Computed values

With TM, we obtain for Hf2RuSi2 (100) (P4/mbm, #127) (18.8 Å slab) an electron work function of 4.2 eV. With HISS, we obtain for a (11-20)-oriented film of RhCo3Pt (~8 Å thick, outermost Rh replaced by Ir) (remark: doubtful) an electron work function of 4.4 eV. With LDA, we obtain for the (010) surface of HgZnSSe (Pm) (14.1 Å film) a CBM depth below vacuum of 4.9 eV. With SevenNet-0+D3(BJ) (machine-learned potential), we obtain for Al2BP3 (Imm2) a mean atomic volume of 17 Å^3/atom.